First-principles data

Mg$_2$Pd (space group #227), r2SCAN-optimized geometry by r2SCAN + spin-orbit coupling + Boltzmann transport with a constant mean free path (remark: the same calculation in r2SCAN missed its lab check) → apparent carrier concentration from the magnitude of the mean Hall coefficient at 295 K 18.3 ×10²² cm⁻³, Hall mobility per nanometre of carrier mean free path (T = 295 K) 0.203 cm²/Vs
VP2 (space group C2/m), r2SCAN structure, axes b < c < a by PBEsol + Boltzmann transport with a constant mean free path (remark: the same calculation in r2SCAN missed its lab check) → apparent carrier concentration from the magnitude of the mean Hall coefficient at 295 K 0.966 ×10²² cm⁻³, Hall mobility per nanometre of carrier mean free path (T = 295 K) 0.761 cm²/Vs